Simulation summary

[HSE06 hybrid DFT] Mg₂Sc₂Au₂AgZn (P4̄m2), neutral antisite Au on the Zn sublattice (Au_Zn), 32-atom cell, from the pure elements (remark: doubtful: it includes the strain energy of another functional's geometry): ΔEf = -0.83 eV
[AM05] Ba3MgLa3Se8 (R-3m), neutral Ba vacancy, 30-atom cell, from the pure elements (remark: doubtful: it includes the strain energy of another functional's geometry): ΔEf = 2.68 eV
[r2SCAN meta-GGA] Fr2NaTlCl6 (Fm-3m), neutral Na-on-Tl antisite, 40-atom cell, from the pure elements (remark: doubtful: the cell's symmetry or starting geometry may have kept it from a lower structure): ΔEf = 1.84 eV
[GGA-PBEsol] Pt₂Pd₄GeSi₂ (P1), neutral antisite Pd on the Pt sublattice (Pd_Pt) (3-fold site), 27-atom cell, from the pure elements: ΔEf = -0.23 eV
[GGA-PBEsol] Mo₂Ir₃Rh₃ (P6̄m2), neutral vacancy on the Mo sublattice (V_Mo) (site 2 of 2), 24-atom cell, from the pure elements: ΔEf = 2.84 eV
[GGA-PBEsol] NiSnTe₄ (P2/m), neutral vacancy on the Te sublattice (V_Te) (next to 2 Ni), 24-atom cell, from the pure elements: ΔEf = 0.79 eV
[mBEEF] VW₂Si₆ (C222), neutral C interstitial (Cᵢ), 36-atom cell, from the pure elements (remark: doubtful: it includes the strain energy of another functional's geometry): ΔEf = 4.15 eV
[r2SCAN meta-GGA] GaAlAs2 (Pm), neutral Ga interstitial, 48-atom cell, from the pure elements: ΔEf = 3.40 eV
[PET-OMAD-S (machine-learned potential)] LaAl4 (I4/mmm), neutral Al vacancy (5-fold site), 25-atom cell, La-rich: ΔEf = -0.27 eV
[r2SCAN meta-GGA] Mg₂Zn₄S₅Se (Cm), neutral Cu interstitial (Cuᵢ), 36-atom cell, from the pure elements: ΔEf = 3.09 eV
[LAK] Mg₄RhNi (I422), neutral O interstitial (Oᵢ), 24-atom cell, from the pure elements (remark: doubtful: it includes the strain energy of another functional's geometry): ΔEf = -3.96 eV
[GGA-PBEsol] Fe₂Co₂PtNi (P3m1), neutral antisite Co on the Pt sublattice (Co_Pt), 36-atom cell, from the pure elements: ΔEf = 0.73 eV
[r2SCAN+SOC] ScPt₂Zn₃ (P6/mmm), neutral antisite Zn on the Pt sublattice (Zn_Pt), 36-atom cell, from the pure elements: ΔEf = 0.84 eV
[r2SCAN meta-GGA] InAlBSb₃ (Imm2), neutral vacancy on the In sublattice (V_In), 30-atom cell, from the pure elements: ΔEf = 0.90 eV
[r2SCAN+rVV10] Pb₇Se₆Te (R3̄m), neutral antisite Se on the Pb sublattice (Se_Pb) (site 3 of 4), 42-atom cell, from the pure elements (remark: doubtful: it includes the strain energy of another functional's geometry): ΔEf = 2.79 eV
[GGA-PBEsol] MgCd2HgTe4 (Pm), neutral Te vacancy (next to 1 Cd, 1 Hg and 2 Mg), 32-atom cell, from the pure elements: ΔEf = 2.08 eV
[r2SCAN meta-GGA] Hf₂TiGe₂ (P4/mbm), neutral N interstitial (Nᵢ), 30-atom cell, from the pure elements: ΔEf = -3.19 eV
[GGA-PBEsol] TiTaO₄ (P2₁/c), neutral vacancy on the O sublattice (V_O) (next to 1 Ta and 2 Ti), 36-atom cell, from the pure elements (remark: doubtful): ΔEf = 5.88 eV
[PET-OMat-S (machine-learned potential)] Sn3Si13 (Cm), neutral Si vacancy (site 5 of 13), 32-atom cell, Si-rich: ΔEf = 1.67 eV
[r2SCAN meta-GGA] Ge₄Si (I4₁/amd), neutral antisite Ge on the Si sublattice (Ge_Si), 50-atom cell, Si-rich: ΔEf = -0.05 eV
[OFR2] Ga6PAs2Sb3 (P3m1), neutral Sb-on-As antisite (site 1 of 2), 36-atom cell, from the pure elements (remark: doubtful: it includes the strain energy of another functional's geometry): ΔEf = 0.28 eV
[PET-OMat-S (machine-learned potential)] NaSr2Ta3O9 (P-3m1), neutral Sr-on-Ta antisite (site 1 of 2), 45-atom cell, from the pure elements: ΔEf = 0.06 eV
[r2SCAN+rVV10] Mo₄S₂Se₃Te₃ (P1), neutral vacancy on the Se sublattice (V_Se) (site 1 of 3), 24-atom cell, from the pure elements: ΔEf = 3.17 eV
[GGA-PBEsol] Ti4InN2S (P-6m2), neutral Ti vacancy (site 2 of 2), 32-atom cell, from the pure elements: ΔEf = 3.14 eV